According to r2SCAN on HSE06 geometries, a lithium–magnesium defect pair (Li$_{\mathrm{Al}}$–Mg$_{\mathrm{Al}}$) in aluminium nitride (AlN) (charge 0, spin 3/2, about Cs symmetry, nucleus: Al with 4 N at 1.87 to 1.89 Å, 5.0 Å from the atom with the most spin, mean of 2 alike) (remark: the isotropic part lacks core polarization) has an a$_{iso}$(²⁷Al) of -9.06 MHz and a b(²⁷Al) = (A$_{∥}$ − A$_{iso}$)/2 of 0.32 MHz.
According to HSE, a carbon–vacancy defect pair (C$_{\mathrm{Al}}$–Va$_{\mathrm{Al}}$) in alpha-aluminium oxide (R$\bar{3}$c) (charge +2, spin 2, about C1 symmetry, nucleus: Al with 6 O at 1.83 to 2.01 Å, 1.86 Å from the atom with the most spin) (remark: the ground state is unsure; the isotropic part lacks core polarization) has an a$_{iso}$(²⁷Al) of -7.20 MHz and a b(²⁷Al) = (A$_{∥}$ − A$_{iso}$)/2 of 0.32 MHz.